Simulation summary

compound & case & functional & remark & energetically favoured defect charge with the Fermi level at the VB edge of bixbyite-type In$_{2}$O$_{3}$ [e] & charge state of lowest formation energy with E$_{F}$ at the CBM of In$_{2}$O$_{3}$ in the bixbyite structure [e] \\
\hline
oxygen vacancy after N addition in the near-interface region of Al$_{2}$O$_{3}$ (amorphous) on In$_{2}$O$_{3}$(001) (bixbyite) & z = 5.2 Å into amorphous Al$_{2}$O$_{3}$, with z = 0 at interface 1 & r2SCAN & one site in one model; shallow levels aren't counted; the passivant doesn't stay bonded at the defect; includes a wider rearrangement of the stack & 4 & 0.00 \\